Q: What does r2SCAN give for rhombohedral NaYb₂HfTa₇C₉ [R3m, no. 160] (ISPIN = 1)?
A: The crystal density is 11.92 g/cc, the E_coh is 7.40 eV atom⁻¹ and the DOS(EF) is 0.375 per eV per atom.

Task: estimate the r2SCAN+rVV10 result for monoclinic CdBe₃Se₄ [P2₁, no. 4].
Answer: crystal density 4.88 g/cc and E_coh 3.84 eV atom⁻¹

Task: estimate the r2SCAN result for orthorhombic NdWN₃ [Pca2₁, no. 29].
Answer: crystal density 9.72 g/cc and E_compound − E_competing phases -69 meV/atom

Q: What does r2SCAN+U give for triclinic La₁₆Ni₇CrO₂₄F₁₆ [P1̄, no. 2]?
A: The crystal density is 6.47 g/cc and the E_compound − E_competing phases is 119 meV/atom.

Q: What does r2SCAN give for monoclinic Hf₃GeO₂(AsO₄)₄ [Cm, no. 8]?
A: The crystal density is 5.74 g/cc, the E_compound − E_competing phases is 31 meV/atom and the E_coh is 5.49 eV atom⁻¹.

Q: What does r2SCAN+rVV10 give for tetragonal LiMgBeInTe₄ [I4̄, no. 82]?
A: The crystal density is 4.62 g/cc, the E_compound − E_competing phases is 20 meV/atom and the E_coh is 3.21 eV atom⁻¹.

Task: estimate the r2SCAN+rVV10 result for Al3SbTe3 [Pmn21].
Answer: crystal density 4.49 g/cc and E_coh 3.47 eV atom⁻¹

Experimentally, PbO2 (P42/mnm) has a density of 9.643 g/cm³ (293 K) and a cohesive energy of 970.7 kJ/mol (standard enthalpy of atomisation at 298 K).
Task: estimate the r2SCAN result for trigonal PbO₂ [P3̄m1, no. 164].
Answer: crystal density 8.72 g/cc and E_coh 3.65 eV atom⁻¹

Task: estimate the r2SCAN result for orthorhombic Y₂BiScS₆ [Ibca, no. 73].
Answer: crystal density 4.13 g/cc, E_compound − E_competing phases 33 meV/atom and E_coh 5.06 eV atom⁻¹

Task: estimate the PBEsol result for hexagonal Hf₆OsSb₂ [P6̄2m, no. 189].
Answer: crystal density 13.46 g/cc, E_compound − E_competing phases -10 meV/atom and DOS(EF) 0.69 per eV per atom

Q: What does r2SCAN give for monoclinic Mo₁₀Ru₁₅Ir₁₄Zn₂₁ [C2/m, no. 12]?
A: The crystal density is 12.90 g/cc, the E_compound − E_competing phases is 46 meV/atom, the E_coh is 4.90 eV atom⁻¹ and the DOS(EF) is 0.51 per eV per atom.

Q: What does r2SCAN give for hexagonal Ti₄V₂Au₅C₅ [P6₃/mmc, no. 194]?
A: The crystal density is 10.99 g/cc, the E_compound − E_competing phases is 39 meV/atom, the E_coh is 5.79 eV atom⁻¹ and the DOS(EF) is 0.35 per eV per atom.

Task: estimate the r2SCAN result for VWIn [P4/nmm].
Answer: crystal density 10.90 g/cc, E_coh 4.93 eV atom⁻¹ and DOS(EF) 0.512 per eV per atom

Task: estimate the r2SCAN result for PaNi2Ga [Fm-3m].
Answer: crystal density 10.99 g/cc, E_compound − E_competing phases 135 meV/atom, E_coh 4.96 eV atom⁻¹ and DOS(EF) 1.05 per eV per atom

Q: What does r2SCAN give for monoclinic WPt₃ [C2/m, no. 12]?
A: The crystal density is 20.99 g/cc, the E_coh is 6.56 eV atom⁻¹ and the DOS(EF) is 0.53 per eV per atom.

Task: estimate the r2SCAN result for Ir7Cu [Fm-3m].
Answer: crystal density 20.91 g/cc, E_compound − E_competing phases 79 meV/atom, E_coh 6.64 eV atom⁻¹ and DOS(EF) 1.18 per eV per atom